Calculated properties

compound; symmetry; system; theory; remark; result
α-cristobalite SiO2(101) slab bearing 4.9 single silanols (≡Si-OH) per square nanometer of surface; -; "band of the Si-O stretch of OH bonded to Si (mixed with the bend of OH bonded to Si; motion of the slab's own bonds; 4 modes per cell) at the reacting site before the step O-H* + InMe3 → O-InMe2* + CH4, A_cell = 1.6 nm²"; r2SCAN+rVV10; such values missed their lab check in r2SCAN+rVV10; "intensity-weighted mean harmonic frequency 915 1/cm; harmonic freq. (deuterated, H → D) 868 1/cm"
clean (2 × 1) Si(001) surface; -; band of the umbrella of CH3 bonded to Si (one mode per cell) at the reacting site after the step SiH3CH3(g) → SiH2CH3* + H* (at the two atoms of one dimer (bare Si and bare Ge)), A_cell = 2.4 nm²; rev-vdW-DF2; the product may have lower forms; ν̃_harm 1235 1/cm
otherwise H-covered 4H-SiC(000-1) with bilayer steps; -; "band of the C-H stretch of CH bonded to three Si (one mode per cell) at the reacting site after the step SiH4(g) → SiH3* + H* (at an atom of a step's edge and the lower terrace's nearest (bare Si and bare C); with very narrow terraces), A_cell = 2.6 nm²"; rev-vdW-DF2; the product may have lower forms; ν̃_harm 2934 1/cm
monoclinic hafnium oxide; P2_1/c; C_O–Si_Hf, charge +2, at a 3-fold site of O, C1 symmetry, local vibrational mode: the highest of 2; r²SCAN; its lab check passed, but had no case like this; "ν_harm 1033 1/cm; ω_harm (¹²C → ¹³C at the defect's C) 1007 1/cm; ω_harm (defect ²⁸Si → ³⁰Si) 1030 1/cm; harmonic frequency ω with an O atom 1.43 Å away from the defect's C labeled as ¹⁸O instead of ¹⁶O 1024 1/cm"
β-Si3N4(0001) with 6.0 NH2/nm² and 6.0 NH/nm²; -; "band of the scissor of NH2 bonded to Si (mixed with the antisymmetric deformation of CH3 bonded to N; one mode per cell) at the reacting site after the step N-H* + SiMe2(NMe2)2 → N-SiMe2(NMe2)* + HNMe2, A_cell = 1.5 nm²"; rev-vdW-DF2; "such values missed their lab check in r2SCAN+rVV10; the product may have lower forms"; ν̃_harm 1488 1/cm
θ-Al2O3; C2/m; F on O's site next to interstitial H, charge 0, at a 3-fold site of O, C1 symmetry, local vibrational mode: the 2nd highest of 3; PBEsol at r2SCAN's lattice; -; ν_harm 1630 1/cm
monoclinic zirconia; -; Nb_Zr–H_i, charge 0, C1 symmetry, local vibrational mode: the 3rd highest of 3; RPBE at r2SCAN's lattice; -; ν_harm 960 1/cm